Simulation summary

[r2SCAN with HSE06 band edges] LiNbO3-type LiTaO3, Mg atom occupying a Li lattice site (Mg_Li) (remark: this method missed its lab check on levels): zero-phonon line (ZPL) for hole capture at q = 0 = 5.17 eV, lattice relaxation energy for hole capture by the 0 charge state = 0.69 eV, average phonon energy for hole capture in charge state 0 = 89 meV, lower bound on the Huang–Rhys factor S for hole capture in charge state 0 = 7.8, crossing-point barrier for nonradiative multiphonon hole capture by the center in charge state 0 = 7.30 eV, emission linewidth at 300 K for hole capture by the 0 charge state = 0.60 eV
[DD-RSH-CAM] α-Al2O3 (R-3c), K interstitial (K_i) (remark: a lower state may be missing; the carriers may be the host's own; this method missed its lab check on levels): zero-phonon line (ZPL) for hole capture at q = 0 = 8.60 eV, lattice relaxation energy for hole capture by the 0 charge state = 1.85 eV, average phonon energy for hole capture in charge state 0 = 66 meV, lower bound on the Huang–Rhys factor S for hole capture in charge state 0 = 27.9, crossing-point barrier for nonradiative multiphonon hole capture by the center in charge state 0 = 6.16 eV, E_em (radiative h⁺ capture, initial charge 0) = 6.75 eV